DFT results

compound; space group; theory; result
cubic In1 Rh2 Sc1; Fm-3m; r²SCAN; "closest Rh–In contact distance 2.77 Å; closest Sc–Rh contact distance 2.77 Å"
RbNaBeCl4; P21/m; r2SCAN+rVV10 shifted to the HSE06 gap; "absorption threshold for vertical transitions at α = 1 μm⁻¹ 6.98 eV; calculated absorption threshold measured from the band-gap energy 0.21 eV; absorption threshold for vertical transitions at α = 10 μm⁻¹ 7.95 eV; coefficient of direct absorption for 589 nm light 0.00 per μm; limiting efficiency of a 0.5-micrometre-thick solar cell based on the direct absorption spectrum 0.0 %"
orthorhombic Cr1 O5 S1; Pnma; HSE06; calculated minimum direct energy gap 1.61 eV
hexagonal Pd1 Sr1 Zn1; P6_3/mmc; r²SCAN; "average Bader volume per Sr atom 19.9 Å^3; average Bader volume per Pd atom 30.4 Å^3; average Bader volume per Zn atom 21.5 Å^3"
Al3Si; Pm-3m; r²SCAN; "plasma frequency 11.97 eV; Fermi-surface rms average of vF 14.5 ×10⁵ m/s; figure of merit ρ0λ 5.17 ×10⁻¹⁶ Ω m²"
Ba(BrO3)2; Fdd2; r²SCAN; r2SCAN band gap without spin-orbit coupling 5.00 eV
trigonal Ag1 Au1 F1; P3m1; r²SCAN; "Ag 4d orbital occupancy per atom 9.8; normalized first moment of the occupied Ag 4d projected density of states about EF -3.49 eV; Au 5d orbital occupancy per atom 9.8; normalized first moment of the occupied Au 5d projected density of states about EF -3.32 eV; F 2p orbital occupancy per atom 5.7; normalized first moment of the occupied F 2p projected density of states about EF -4.24 eV"
orthorhombic Au6 Hf1 Y1; Pmm2; r²SCAN; "plasma frequency 4.22 eV; Fermi-surface rms average of vF 6.09 ×10⁵ m/s; figure of merit ρ0λ 18.2 ×10⁻¹⁶ Ω m²; minimum plasma frequency 3.95 eV; maximum plasma frequency 4.72 eV; ρλ along the most favorable axis 14.9 ×10⁻¹⁶ Ω m²"
VFeNiAl; F-43m; r²SCAN; "σ_abs/V for a small spherical nanoparticle in water at λ = 400–700 nm 7.7 μm²/μm³; σ_abs/V for a small spherical nanoparticle in water at λ = 700–1350 nm 2.5 μm²/μm³"
Ru2TiGe; P4/mmm; r²SCAN; "shear modulus G 121 GPa; Young's modulus E 311 GPa; Poisson's ratio 0.29; calculated density 9.71 g/cc; hydrostatic bulk modulus 244 GPa; universal anisotropy index A^U 0.12"
orthorhombic Al4 Pt1 Sc1; Cmcm; r²SCAN; "ε′(633 nm) -1.2; imaginary part of the dielectric function at 633 nm 27"
monoclinic Br4 Cs1 K1 Mg1; P2_1/m; r2SCAN+rVV10; "closest Mg–Br contact distance 2.47 Å; closest K–Br contact distance 3.31 Å; closest Cs–Br contact distance 3.52 Å"